DFT results

DFT-PBE predicts that rhombohedral ordered In1.5Ga0.5O3 (R3) (under +2.25% shear between [0001] and [11-20]) has a strain-induced change in total energy of 1.135 meV atom⁻¹ and a shearing stress (τ) of 1.298 GPa.
DFT-PBEsol predicts that cubic Ba2BiTaO6 (Fm-3m) (+1% biaxial strain in the (110) plane, other dimensions held) has a strain-induced change in total energy of 2.689 meV atom⁻¹ and a ⟨σ_∥⟩ (tension positive) of 2.958 GPa.
MACE-MPA-0 (machine-learned potential) gives tetragonal Ba2O6SnTi (P4/mmm) (+2% (110) biaxial strain, out-of-plane dimension fixed) a strain-induced change in total energy of 11.05 meV atom⁻¹ and a ⟨σ_∥⟩ (tension positive) of 6.069 GPa.
vdW-DF predicts that orthorhombic Ge3Ni2PdTaTi2 (Amm2) (+1.5% (001) biaxial strain, out-of-plane dimension fixed) has a strain-induced change in total energy of 7.854 meV atom⁻¹ and a ⟨σ_∥⟩ (tension positive) of 4.777 GPa.